First-principles data

Rh35Ti65 with an amorphous structure, melt-quenched, atoms at rest by LDA + Kubo-Greenwood on PBEsol geometries (remark: the same calculation in r2SCAN missed its lab check on glasses; a learned potential made the glass) → residual resistivity 145 μΩ cm
HfO2 [Pca21], Si on Hf's site next to Si on Hf's site, charge +1, spin 1/2, about C1 symmetry, nucleus: Hf with 7 O at 2.03 to 2.29 Å, 3.71 Å from the atom with the most spin by HSE06 (remark: a lower, rearranged state exists; the electron may be partly the host's own; the isotropic part lacks core polarization) → principal ¹⁷⁷Hf hyperfine value (smallest in size) -4.10 MHz, principal ¹⁷⁷Hf hyperfine value (middle in size) -4.18 MHz, principal ¹⁷⁷Hf hyperfine value (largest in size) -4.48 MHz
[Au(C3H2O4)2]⁻ anion in water, square planar, singlet, ligand bound by 4 carboxyl O; ligand, in any protonation state: malonate by B3LYP-D4/C-PCM with 12 explicit outer waters → mean bond length from Au to the ligand's carboxyl O 1.997 Å, number of hydrogen bonds donated to the outer waters 0.00, number of hydrogen bonds accepted from the outer waters 7
gaseous Pt(MeCp)HMe2, name: hydridodimethyl(methylcyclopentadienyl)platinum by ωB97M-V//ωB97X-D3(BJ) → C 2p share of the extra electron's orbital in the rearranged anion 61 %, Pt 5d share of the extra electron's orbital in the rearranged anion 20 %, H 1s share of the extra electron's orbital in the rearranged anion 14 %, root-mean-square radius of the extra electron's orbital in the rearranged anion 2.2 Å